We ran DFT-HSE06 on Cu2CaGeTe4 (I-42m, no. 121) (-2.4% biaxial strain parallel to (100), zero out-of-plane strain) and found that its calculated direct band gap is 1.788 eV, its strain-induced change in total energy is 10.03 meV/atom and its mean biaxial stress (tension positive) is -2.292 GPa.
When Rb2SICl3Br2 (Fmm2, no. 42) is calculated with DFT-PBEsol (remark: doubtful), the hole effective mass m_h* harmonically averaged over directions is 1.004 m₀.
We ran DFT-r2SCAN on Ag2CdSiSe3Te (Cm, no. 8) and found that its hole effective mass m_h* harmonically averaged over directions is 0.837 m₀.
When Cs2RbMg3H9 (R-3m, no. 166) is calculated with DFT-HSE06, the calculated bandgap is 3.80 eV.